DFT results

When the As-H pair (As on Si's site and interstitial H) in NiSi (space group Pnma) (MnP type structure, 96-site supercell, 2.15 Å apart, sharing 2 host neighbours, H beside 3 Ni and 1 Si) is calculated with r²SCAN, the shortest H-Ni distance is 1.58 Å.